First-principles data

compound, system, method, Q_Bader of O (ground state) [e], "net Bader charge of the core-ionized oxygen atom, core-hole charge included [e]"
pristine (-111) facet of m-HfO2, "surface O atom (bonded to 2 Hf, and to C of the adsorbate; 0.1 Å above the adsorbate-free surface's top heavy atom) beside intact adsorbed W(CO)6, adsorbed at an areal density of 0.76/nm²", r2SCAN on r2SCAN+rVV10 geometries, -1.30, -0.78